Q: What does PBE give for AuIn3P4 (Pmmm, orthorhombic)?
A: The density of electronic states g(E) within roughly 0.2 eV on either side of the Fermi level is 0.362 states/eV per atom.

Task: estimate the LDA result for N5VW4 (I4/m, tetragonal).
Answer: density of electronic states g(E) within roughly 0.2 eV on either side of the Fermi level 0.573 states/eV per atom, electron spin polarization in an energy window around E_F 52.23 % and maximum spin magnetic moment on a single atom 1.574 μ_B

Q: What does r²SCAN+rVV10 give for Cl2MoN2W (P-6m2, hexagonal) (at 5 GPa)?
A: The density of electronic states g(E) within roughly 0.2 eV on either side of the Fermi level is 0.668 states/eV per atom.

Task: estimate the PET-OMAD-S+D3(BJ) (machine-learned potential) result for Ga6SSe3Te2 (Cm, monoclinic).
Answer: bulk modulus K 34 GPa

Q: What does PBEsol give for ClPSc2 (Fmmm, orthorhombic)?
A: The density of electronic states g(E) within roughly 0.2 eV on either side of the Fermi level is 0.662 states/eV per atom.

Q: What does PBE give for BaCaO2 (P4/mmm, tetragonal)?
A: The heat of formation is -2.53 eV/atom.

Task: estimate the PBEsol result for H3LiPb (Pm-3m, cubic) (on the lattice of LiBaH3).
Answer: average nearest-neighbor distance ⟨d_NN⟩ 2.143 Å and average Pb-site bond length (12 nearest neighbors) 2.799 Å

Q: What does PBE give for MnRe11Si4 (Amm2, orthorhombic)?
A: The maximum spin magnetic moment on a single atom is 2.260 μ_B.

Q: What does PW91 give for LiNaNb2O6 (R3, rhombohedral) (+1.5% biaxial strain in the (0001) plane) (remark: doubtful: the k-points may have missed a band edge, or a crossing of bands)?
A: The conduction-band effective mass is 1.18 mₑ.

Q: What does CHGNet 0.3.0 (machine-learned potential) give for FeSe (P63/mmc) (-1.5% uniaxial strain along [1-100])?
A: The E_strain is 0.788 meV/atom and the σ_uniaxial (tensile > 0) is -1.180 GPa.

Q: What does PBEsol give for Al4Ba (I4/mmm, tetragonal) (at 8 GPa)?
A: The density of electronic states g(E) within roughly 0.2 eV on either side of the Fermi level is 0.238 states/eV per atom.

Q: What does r2SCAN give for a sheet of SnS2 (+1.5% biaxial strain in its plane)?
A: The calculated min. direct gap is 2.195 eV.

Q: What does HSE06 give for Al5P3As2 (R3m)?
A: The calculated min. direct gap is 2.914 eV.

Task: estimate the PBE result for Ga8PAs7 (Cm) (+1.8% shear strain between [001] and [010]).
Answer: E_strain 1.059 meV/atom and tangential stress 0.808 GPa

Task: estimate the PBE result for C6NbTa5 (P-6, hexagonal) (at 3 GPa).
Answer: lattice parameter a 5.280 Å, unit-cell parameter c 6.021 Å, crystallographic density D_x 12.22 g/cm^3, average nearest-neighbor distance ⟨d_NN⟩ 2.164 Å, minimum first-shell distance around Nb 2.210 Å and largest Nb–ligand distance in the first coordination shell 2.210 Å

Q: What does PET-OMat-S (machine-learned potential) give for GaN3Sc2 (Immm, orthorhombic)?
A: The wavenumber of the lowest-lying optical phonon at the Brillouin zone centre (negative if imaginary) is 56.68 cm⁻¹.